Computed values

Compound; Symmetry; Case; Functional; Result
Ba2Cu4AsSb3; C222; Cd_Sb center (4-fold site), substituted fraction x = 1/9; DFT-PBEsol; average DOS within approximately ±0.4 eV of the Fermi level 0.337 states/eV per atom
Hf2Zr2Al2C5; Cm; Si_Al center (4-fold site), substituted fraction x = 1/6; DFT-HSE06; average DOS within approximately ±0.4 eV of the Fermi level 0.205 states/eV per atom
cubic perovskite SrFeO3; Pm-3m; Na_Sr center, substituted fraction x = 1/7; DFT-PBEsol; "average DOS within approximately ±0.4 eV of the Fermi level 0.242 states/eV per atom; spin polarization ratio near the Fermi energy -27.84 %; net magnetic moment of the simulation cell (spin only) 23.68 Bohr magnetons; maximum local spin moment 2.642 Bohr magnetons"
SrCa3Zn8; P3m1; -; DFT (LDA); average DOS within approximately ±0.4 eV of the Fermi level 0.471 states/eV per atom
Zr3In4; P4/mbm; -; DFT-PBEsol; average DOS within approximately ±0.4 eV of the Fermi level 0.711 states/eV per atom
CaPtAuAl2; P4/nmm; -; DFT-r2SCAN; average DOS within approximately ±0.4 eV of the Fermi level 0.478 states/eV per atom
Nb6Al7; R-3m; Hg_Al center (6-fold site), substituted fraction x = 1/28; DFT-HSE06; average DOS within approximately ±0.4 eV of the Fermi level 0.468 states/eV per atom
Ta3NbP4; Cm; -; DFT-r2SCAN; "average DOS within approximately ±0.4 eV of the Fermi level 0.445 states/eV per atom; formation energy referenced to the Cmcm phases of TaP and NbP 0.373 meV/atom"
As3Se2; R-3m; -; AM05; average DOS within approximately ±0.4 eV of the Fermi level 0.417 states/eV per atom
Ti4Fe5Al; P4/mmm; neutral v_Fe center (next to 6 Fe and 8 Ti), 40-atom supercell; AM05; average DOS within approximately ±0.4 eV of the Fermi level 0.777 states/eV per atom
NbPd2; Immm; W substituting for Nb, 20% W; DFT-PBEsol; average DOS within approximately ±0.4 eV of the Fermi level 0.608 states/eV per atom
Sr2Ag3GaAl4; P-4m2; -; HISS; average DOS within approximately ±0.4 eV of the Fermi level 0.370 states/eV per atom
Pd3AgCu2; P4/mmm; neutral Cu-on-Pd antisite (8-fold site), 24-atom cell; rev-vdW-DF2; average DOS within approximately ±0.4 eV of the Fermi level 0.759 states/eV per atom
WRuNi2; I-4m2; Au_Ru center, substituted fraction x = 1/8; DFT-HSE06; average DOS within approximately ±0.4 eV of the Fermi level 0.492 states/eV per atom
Ti2InN MAX phase; -; -; MS-B86bl; average DOS within approximately ±0.4 eV of the Fermi level 0.504 states/eV per atom
IrPt3Ge4; Pm; -; mBEEF; average DOS within approximately ±0.4 eV of the Fermi level 0.266 states/eV per atom
NiAs-type ScTe; P63/mmc; Mo substituting for Sc, 1 in 24; HSE12s; average DOS within approximately ±0.4 eV of the Fermi level 0.525 states/eV per atom
HfZr4MoN6; P3m1; Ta_Zr center (site 1 of 4), substituted fraction x = 1/16; DFT-HSE06; average DOS within approximately ±0.4 eV of the Fermi level 0.243 states/eV per atom
Cu2Sb-type MnAlGe; P4/nmm; As substituting for Al, 1 in 8; mBEEF; "average DOS within approximately ±0.4 eV of the Fermi level 0.445 states/eV per atom; spin polarization ratio near the Fermi energy 9.93 %; net magnetic moment of the simulation cell (spin only) 21.61 Bohr magnetons; maximum local spin moment 2.996 Bohr magnetons"
CuGe4; P3121; -; DFT (LDA); average DOS within approximately ±0.4 eV of the Fermi level 0.407 states/eV per atom
Y4PtIn3; P4/mmm; -; DFT-r2SCAN; average DOS within approximately ±0.4 eV of the Fermi level 0.564 states/eV per atom
Sr2Pt3AgSn4; P-4m2; neutral Ag-on-Pt antisite (4-fold site), 30-atom cell; r2SCAN+D3(BJ); average DOS within approximately ±0.4 eV of the Fermi level 0.402 states/eV per atom
La2AuAl7; C222; Sn substituting for Al (site 5 of 5), 1 in 21; DFT-HSE06; average DOS within approximately ±0.4 eV of the Fermi level 0.324 states/eV per atom
AlB2-type HfB2; -; -; OFR2; average DOS within approximately ±0.4 eV of the Fermi level 0.097 states/eV per atom
V2ZnN; R-3m; neutral vanadium on the Zn site, 28-atom supercell; DFT-PBEsol; average DOS within approximately ±0.4 eV of the Fermi level 0.599 states/eV per atom
YPd5Sn; P4/mmm; Sc_Y center, with 12.5% scandium; rMS-RPBEl; average DOS within approximately ±0.4 eV of the Fermi level 0.235 states/eV per atom
LiTl2TiCl6; R-3; -; OFR2; "average DOS within approximately ±0.4 eV of the Fermi level 0.403 states/eV per atom; spin polarization ratio near the Fermi energy 99.95 %; maximum local spin moment 0.884 Bohr magnetons"
ScIrNiIn; F-43m; -; DFT-PBEsol; average DOS within approximately ±0.4 eV of the Fermi level 0.583 states/eV per atom
TaNbWCo9; Amm2; neutral W_Co center (next to 8 Co, 2 Nb, 1 Ta and 1 W), 24-atom supercell; DFT-r2SCAN; average DOS within approximately ±0.4 eV of the Fermi level 0.779 states/eV per atom
Ba2Nb5O9; P4/mmm; Ra_Ba center, substituted fraction x = 1/4; BEEF-vdW; average DOS within approximately ±0.4 eV of the Fermi level 0.201 states/eV per atom
Mg7In2; P-31m; -; WC; average DOS within approximately ±0.4 eV of the Fermi level 0.396 states/eV per atom
TiCu2Al; Fm-3m; -; DFT-HSE06; average DOS within approximately ±0.4 eV of the Fermi level 0.319 states/eV per atom